compound; space group; case; functional; remark; gap between the layers (at 14% shear strain) [Å]; gap between the layers (at 17.5% shear strain) [Å]
ZrS2; P-3m1; 1T polytype, in shear on (0001) along [-1100], other stresses relaxed; r²SCAN+rVV10; the indices depend on the axes' setting, which may be turned 180° about c from the usual one; 3.195; 3.284